Simulation summary

r2SCAN+U run on Cu2MnSnO4 in P2/m, (100) surface (remark: may be polar) finished: surface energy σ = 0.94 J m-2
r2SCAN+rVV10 run on (201̄)-oriented Cs₃TaSb₈ surface in C2, #5 (remark: may be polar) finished: surface energy σ = 0.21 J m-2
r2SCAN+rVV10 run on (011̄4)-oriented WBSe₃ surface in P3m1, #156 (remark: may be polar) finished: surface energy σ = 1.19 J m-2
r2SCAN run on (121)-oriented olivine-type calcium orthogermanate surface finished: surface energy σ = 1.11 J m-2
r2SCAN+D4 run on (0001)-oriented Ti₂CH₂ surface in P3̄m1, #164 finished: surface energy σ = 1.31 J m-2
r2SCAN run on Nb5Ni2B5 in Cmcm, (041) surface, no spin finished: surface energy σ = 3.38 J m-2
r2SCAN run on (1̄12)-oriented YBi₅Ti₃MoO₁₈ surface in P1, #1 finished: surface energy σ = 0.84 J m-2
r2SCAN run on Ni2CrWO8 in Amm2, (101) surface finished: surface energy σ = 0.59 J m-2